{"formula": "CaGd3Tb4N8", "sg": "Cmmm", "case": "neutral N vacancy, N-rich", "xc": "r2SCAN", "formation energy [eV]": 0.51}
{"formula": "CuSi17As3", "sg": "Pm", "case": "no spin", "xc": "r2SCAN", "volume [Å³ per atom]": 20.7}
{"formula": "β-tantalum oxynitride", "xc": "DD-r²SCANH with spin-orbit coupling", "excess of the least direct gap over the band gap by DD-r2SCANH [eV]": 0.22}
{"formula": "Zn16Ge16AsN31", "sg": "P1", "xc": "r2SCAN", "bulk modulus [GPa]": 178}
{"formula": "K4Na14Ba9O18", "sg": "C2/m, monoclinic", "xc": "r²SCAN+rVV10", "formation energy [eV per atom]": -1.92}
{"formula": "MgZn7O8", "sg": "P3m1, trigonal", "xc": "an optimally tuned hybrid (PBE-based)", "tuned share of exact exchange at short range [%]": 29.0, "spread of the Wannier function that it's tuned on [Å²]": 0.91}
{"formula": "InTa2WSe6", "sg": "P-6, hexagonal", "xc": "r²SCAN+rVV10", "volume [Å³ per atom]": 24.4}
{"formula": "Ca2IrPd7Al2", "sg": "Pmmm, orthorhombic", "xc": "r2SCAN", "density [g/cm³]": 9.24, "energy above competing phases [meV/atom]": 146, "cohesive energy [eV/atom]": 4.54, "states at Fermi level [per eV per atom]": 0.59}